SevenNet-0 (machine-learned potential) run on hexagonal ZrN in #194, neutral H in an interstitial position (H_{i}), 36-atom cell, Zr-rich finished: defect formation energy = 0.62 eV
PBE+D3 run on trigonal Ga2AlAs3 in #156, neutral missing As atom (v_{As}) (next to 4 Ga), 24-atom cell, from the pure elements (remark: doubtful: it includes the strain energy of another functional's geometry) finished: defect formation energy = 2.87 eV
PET-OMat-S (machine-learned potential) run on tetragonal CeMn2Ge2 in #139, neutral missing Ge atom (v_{Ge}), 25-atom cell, from the pure elements finished: defect formation energy = 2.93 eV
DFT-PBEsol run on rhombohedral ScAl2GaO6 in #146, neutral Sc-on-Ga antisite defect (Sc_{Ga}), 40-atom cell, from the pure elements finished: defect formation energy = -3.94 eV